DFT results

ωB97X-D3(BJ) gives the transition state of the gas-phase reaction Hf(CH3)2Cp2 + Si(OH)(OSiH3)3 → Hf(OSi(OSiH3)3)(CH3)Cp2 + CH4 (singlet path; second reactant: a molecular model of a lone silanol; surface modeled: silica) a breaking Hf–C bond length of 2.50 Å, a MBO(Hf–C) for the breaking bond of 0.74, a breaking H–O bond length of 1.04 Å, a MBO(H–O) for the breaking bond of 0.61, a forming Hf–O bond length of 2.32 Å and a forming-bond Hf-O Mayer BO of 0.35.
ωB97X-D3(BJ) predicts that gaseous Hf(vinyl)Cl3 (name: trichloro(vinyl)hafnium) has a centre-to-ligand Hf–C distance of 2.171 Å, a centre-to-ligand Hf–Cl distance of 2.326 Å, a C-Hf-Cl bond angle (min.) of 106 °, a largest C–Hf–Cl bond angle of 108 °, a smallest angle between two Hf–Cl bonds at the same Hf atom of 111 ° and a largest Cl–Hf–Cl bond angle of 112 °.
ωB97X-D3(BJ) gives the transition state of the gas-phase reaction Hf(CH3O)3Cp + cyclo[OSiH2OSiH2OSiH2] → Hf(OSiH2OSiH2OSiH2(cyclo[CHCHCHCHCH]))(CH3O)3 (singlet path; second reactant: a molecular model of a siloxane ring of three Si; surface modeled: silica) a breaking Hf–C bond length of 2.55 Å, a MBO(Hf–C) for the breaking bond of 0.57, a breaking Si–O bond length of 1.87 Å, a MBO(Si–O) for the breaking bond of 0.65, a forming Hf–O bond length of 2.14 Å and a forming-bond Hf-O Mayer BO of 0.50.
ωB97X-D3(BJ) gives the product complex of the gas-phase reaction Hf(CH3)2Cp2 + SiH(OSiH3)3 → Hf(Si(OSiH3)3)(CH3)2Cp + CpH (singlet; second reactant: a molecular model of a hydride; surface modeled: silica) a d(Hf–C) for the bond broken by the reaction of 2.98 Å, a MBO of the Hf–C bond that breaks in the reaction of 0.34, a d(H–Si) for the bond broken by the reaction of 5.31 Å, a MBO of the H–Si bond that breaks in the reaction of 0.00, a Hf-Si internuclear distance for the bond formed in going from reactants to products of 2.74 Å and a Mayer bond order (MBO) of the Hf–Si bond created during the reaction of 0.88.